Calculated properties

Task: estimate the ωB97M-V//ωB97X-D3(BJ) result for the reaction of RhCl(PF3)2 with Si2H6 to form Rh(SiH3)(PF3)2 and SiH3Cl in the gas phase (remark: not checked against measurements; a far lower saddle may exist).
Answer: enthalpy change at 298 K from the separated reactants to the singlet activated complex of step 1 of 2 -86.2 kJ mol⁻¹

Task: estimate the HSE06 ΔSCF on r2SCAN geometries result for an O atom (neighbours Zn at 1.98 Å (which has 3 O), Zn at 1.98 Å (4 O), In at 2.09 Å (5 O), In at 2.18 Å (6 O); 2.69 Å from the defect) at an O vacancy holding two H (charge 0; as two H on metals; the missing O was bonded to 1 In and 3 Zn; nearest metals Zn at 1.9 Å, Zn at 2.1 Å, Zn at 2.3 Å, In at 2.6 Å and Zn at 3.1 Å) in amorphous InGaZnO_x (In/Ga/Zn molar ratio 1/1/4) (remark: not checked against measurements; a learned potential made the glass).
Answer: O 1s chemical shift in binding energy, referenced to the average of all O sites in the defect-free film 0.47 eV